Computed values

At the BLYP+D3 level, CdInGaGeN4 (space group I-4) shows a theoretical band gap of 0.40 eV.
At the vdW-DF3-opt1 level, a thin film exposing the (100) face of HfNbPd (around 8 Å in thickness, indices relative to the ordered structure's axes, outermost Pd exchanged for Pt) shows a theoretical band gap of 0.00 eV.
At the HSE06 hybrid DFT level, the (001) surface of ZrTaO4 (space group P21/c) (10.5 Å film) shows a theoretical band gap of 0.98 eV.
At the DFT (PBEsol) level, a (010) slab of Ni3CuSn3 (space group Cm) (4.0 Å thick) shows a theoretical band gap of 0.00 eV.
According to HISS+SOC, NaZr2AsTe2 (space group R-3m) has a theoretical band gap of 0.00 eV.
According to HSE03, a (100) slab of ordered Ga0.6Al0.4As (space group I-4m2) (8.0 Å thick) has a theoretical band gap of 1.56 eV. In the lab, Ga0.6Al0.4As (alloy, F-43m) shows a band gap of 1.92 eV (film, 296 K, band-edge photoluminescence peak energy, composition by AES).
According to DFT (PBEsol), a (100) slab of Pd7BiTe2 (space group I4/mmm) (4.3 Å thick) has a theoretical band gap of 0.00 eV.
At the r2SCAN meta-GGA level, a (110) slab of Cs2GeBr6 (space group Fm-3m) (7.5 Å thick) shows a theoretical band gap of 1.62 eV.
At the HSE06 hybrid DFT level, the (110) surface of Ag2HgGeS2Te2 (space group Fmm2) (12.0 Å film) shows a theoretical band gap of 1.84 eV.
According to HSE06 hybrid DFT, NaPdO6I (space group P312) has a theoretical band gap of 3.29 eV.
According to HISS, the (110) surface of HfZr4C5 (space group I4/mmm) (4.7 Å film) has a theoretical band gap of 0.00 eV.
According to HSE06 hybrid DFT, YBiS (space group P4/nmm) (remark: doubtful) has a theoretical band gap of 0.29 eV.
At the r²SCAN+rVV10 level, the (001) surface of CoPd2 (space group I4/mmm) (11.1 Å film) shows a theoretical band gap of 0.00 eV.
At the DFT-LDA level, a (001) slab of PbTe2 (space group Pa-3) (11.4 Å thick) shows a theoretical band gap of 0.40 eV.
At the HSE06 hybrid DFT level, a thin film exposing the (010) face of PtCoGe (around 9 Å in thickness, indices relative to the ordered structure's axes, outermost Co exchanged for Ir) shows a theoretical band gap of 0.00 eV.
According to HSE06 hybrid DFT, the (0001) surface of CmCl3 (space group P63/m) (10.3 Å film) has a theoretical band gap of 5.07 eV.
According to HSE06 hybrid DFT, Tl8Ga (space group C2/m) has a theoretical band gap of 0.00 eV.
According to HSE06 hybrid DFT, a (110) slab of MgSc3Ni2 (space group P4/mmm) (8.9 Å thick) has a theoretical band gap of 0.00 eV.
According to DFT-LDA, Sr2CaSe3 (space group Cmcm) has a theoretical band gap of 1.59 eV.
According to DFT (PBEsol), a (110) slab of ScHfAg (space group Pnma) (8.5 Å thick) has a theoretical band gap of 0.00 eV.
At the HSE06 hybrid DFT level, CsIF6 (space group R-3) shows a theoretical band gap of 5.40 eV.
At the DFT-LDA level, LaAg2Si2 (space group I4/mmm) shows a theoretical band gap of 0.00 eV.
According to HSE06 hybrid DFT, ordered Hf0.8Ti0.2N (space group I4/m) has a theoretical band gap of 0.00 eV.
At the MS-B86bl level, the (11-20) surface of SrIrZn2 (space group R-3m) (6.4 Å film) shows a theoretical band gap of 0.00 eV.
At the r²SCAN+rVV10 level, a (110) slab of Ti2Ni3Si4 (space group Cmce) (4.7 Å thick) shows a theoretical band gap of 0.00 eV.
According to HSE06 hybrid DFT, Mo6C2AsP (space group Amm2) has a theoretical band gap of 0.00 eV.
At the HSE06 hybrid DFT level, a (101) slab of SrRuGa (space group P4/nmm) (3.8 Å thick) shows a theoretical band gap of 0.00 eV.
According to B1WC, ScAgTiS4 (space group Imma) has a theoretical band gap of 0.70 eV.
According to vdW-DF-cx, the (100) surface of InP (space group P42/mnm) (17.9 Å film) has a theoretical band gap of 0.95 eV. Measurements on bulk InP (F-43m) find a band gap of 1.35 eV (300 K).
At the HSE06 hybrid DFT level, Pt2CuZn (space group I4/mmm) shows a theoretical band gap of 0.00 eV.
According to DFT (PBEsol), a (100) slab of VRh2Ga (space group I4/mmm) (5.9 Å thick) has a theoretical band gap of 0.00 eV.
At the r2SCAN meta-GGA level, a (10-11) slab of Nb6Ru7 (space group R-3m) (13.1 Å thick) shows a theoretical band gap of 0.00 eV.